Crystal & Symmetry & Case & Theory & Remark & Formation energy per atom [eV per atom] \\
\hline
Ba$_2$AgSbO$_6$ & I4/m & - & DFT-HSE06 & - & -1.67 \\
Ba$_4$Ge$_3$O$_{10}$ & I4/mmm & - & DFT-PBEsol & - & -2.36 \\
Ti4WC4N & R-3m & - & DFT-HSE06 & doubtful: it includes the strain energy of another functional's geometry & -1.01 \\
Nb$_3$Ru$_6$AlAg$_2$ & Immm & - & DFT-HSE06 & - & -0.22 \\
MnFeGe$_2$ & P4/mmm & - & OFR2 & doubtful & 0.10 \\
CrV2S6 & C2/m & - & r²SCAN+D3(BJ) & - & -0.91 \\
CoNiPt$_2$ & P-6m2 & - & DFT-PBEsol & - & -0.01 \\
Cd$_3$SbCl$_3$ & Pm-3m & - & DFT (LDA) & - & -0.71 \\
Hf$_4$Fe$_4$Ir$_2$Rh$_2$AlIn$_3$ & Fmm2 & - & DFT-PBEsol & - & -0.50 \\
KGaTe2 & Cccm & - & DFT (LDA) & doubtful: it includes the strain energy of another functional's geometry & -0.58 \\
CsTcCl$_6$ & R-3m & - & DFT (LDA) & - & -1.35 \\
Nb$_2$CrB$_6$ & P6/mmm & - & DFT (LDA) & - & -0.64 \\
Ni$_2$CoAl$_3$ & P3m1 & - & MACE-MPA-0 (machine-learned potential) & - & -0.22 \\
Cu$_8$Ru & I4/mmm & - & rMS-RPBEl & - & 0.14 \\
HfTiNbN$_3$ & P3m1 & - & PET-OMat-S (machine-learned potential) & - & -1.51 \\
CaPtGa$_6$ & P4/mmm & - & MACE-MPA-0 (machine-learned potential) & - & -0.47 \\
TiMoSi$_2$C$_4$ & P3m1 & - & MS-PBEl & doubtful: it includes the strain energy of another functional's geometry & 0.06 \\
Ba$_2$Ca$_2$Ag$_4$BiSb$_3$ & Cm & - & DFT-PBEsol & - & -0.73 \\
ordered CdSe$_{0.5}$Te$_{0.5}$ & Pmmn & - & r²SCAN+rVV10 & - & -0.50 \\
Hf$_2$Ru & I4/mmm & - & RPA@r²SCAN & - & -0.46 \\
La$_2$Cr$_2$CSi$_2$ & I4/mmm & - & DFT-HSE06 & - & -0.20 \\
Zr2TiTaS8 & P-3m1 & - & DFT-HSE06 & doubtful: it includes the strain energy of another functional's geometry & -1.45 \\
CaRuCuSi$_2$ & C2 & - & AM05 & doubtful: it includes the strain energy of another functional's geometry & -0.56 \\
Ti$_2$Co$_2$SiGe & Pm & Pm chemical order, 42% hetero-pairs & PET-OMat-S (machine-learned potential) & - & -0.72 \\